monoclinic Gd2WO6 by DFT (r2SCAN) → pressure derivative of the band gap -26.5 meV/GPa, calculated band-gap deformation potential dE_g/d ln V 3.24 eV, calculated change in the smallest direct energy gap per unit volumetric strain 2.59 eV, fractional change in magnetic moment per fractional change in volume 0.02, incompressibility K 122 GPa
Ni4GaGe (space group Pmc21) by DFT (r2SCAN) → reflectivity (450 nm) 45 %, reflectivity (550 nm) 54 %, reflectivity (633 nm) 59 %, reflectivity (650 nm) 60 %